r²SCAN run on SrNiGe3 [I4mm], neutral Sr vacancy, 25-atom cell finished: DOS within ~0.4 eV of EF = 0.363 states/eV per atom
HSE06 run on In6NSb3As2 [Cm, #8] finished: DOS within ~0.4 eV of EF = 0.072 states/eV per atom
OFR2 run on AlPt2TiSr [I-4m2, #119], Sn substituting for Al, 1-in-5 replacement finished: DOS within ~0.4 eV of EF = 0.868 states/eV per atom
GGA-PBEsol run on PdPt4Rh3 [C2/m, #12], Ag substituting for Rh (next to 8 Pt and 4 Rh), 1-in-12 replacement finished: DOS within ~0.4 eV of EF = 1.525 states/eV per atom